r2SCAN meta-GGA run on Co2Si2Tb in I4/mmm finished: width of hyperbolic range = 0.00 eV, mean interband ε2 from 800 to 2500 nm = 31